Simulation summary

According to LDA, zinc monoxide has an energy of formation of -1.64 eV/atom. In the lab, it shows a formation enthalpy of -348.3 kJ/mol (zincite, 298 K).
At the PBEsol level, K₃NaW₂O₆ [P3̄] (remark: doubtful) shows a mean electron mass of 4.07 m_e.
At the optB88-vdW level, mercury monobromide [I4/mmm] (uniaxial ε_[100] = +1.6%, ε⊥ = 0) (remark: doubtful) shows a hole mass (harmonic mean over directions) of 0.713 m_e.
According to PBEsol, Sr₃O₂Se [I4/mmm] has a lowest optical phonon at the zone centre (negative if imaginary) of -103.9 cm⁻¹.
At the PBEsol level, MgInTe2I [P2/m] shows a lattice constant a of 4.406 Å, a lattice constant b of 4.152 Å, a lattice constant c of 8.940 Å, a density of 5.379 g/cm³, a mean distance to the nearest neighbour of 2.868 Å and a β of the conventional cell of 100.2 °.
At the PBEsol level, BaCa₂F₆ [P3̄m1] (ε_biax = -0.8% in the (0001) plane) shows a volume of 15.3 Å³/atom.
At the PBE+D3(BJ) level, Ga₄TeSe₃ [P3m1] (under uniaxial strain of -2.4% in the [112̄0] direction) shows a lowest optical phonon at the zone centre (negative if imaginary) of 18.07 cm⁻¹.
At the r2SCAN level, Al2NP [P3m1] shows an energy of formation of -0.84 eV/atom.